With HSE06 on r2SCAN geometries, we obtain for a Zn atom (bonded to 3 O; to 4 O without the defect; 2.52 Å from the defect) at an O vacancy holding one H (charge -1; as H on metal; the missing O was bonded to 1 In, 1 Ga and 2 Zn; nearest metals Ga at 1.9 Å, Zn at 2.4 Å, Zn at 2.5 Å, In at 2.9 Å and Ga at 3.4 Å) in amorphous InGaZnO4 (cooled at 270 K/ps) (remark: such values missed their lab check; a learned potential made the glass; it may ionize in a larger cell; metals trap two of the electrons, and in HSE06 such forms are almost never as stable as charge +1) a ⁶⁷Zn quadrupolar coupling constant C_Q of 50.3 MHz.